Calculated properties

Task: estimate the r2SCAN result for a monoclinic CoCu₂(110) slab (space group #12) (thickness t = 4.7 Å) (remark: doubtful: it includes the strain energy of another functional's geometry).
Answer: γ_surf 2.06 J/m^2

Task: estimate the PBE result for a delafossite copper indium oxide(112̄0) slab (thickness t = 8.4 Å).
Answer: γ_surf 0.83 J/m^2

Task: estimate the PBEsol result for an orthorhombic Si₂CN₄(100) slab (space group #41) (thickness t = 8.3 Å).
Answer: γ_surf 1.33 J/m^2

Q: What does r2SCAN give for an orthorhombic TiVO₄(010) slab (space group #31) (thickness t = 3.7 Å) (remark: doubtful: it includes the strain energy of another functional's geometry)?
A: The γ_surf is 0.61 J/m^2.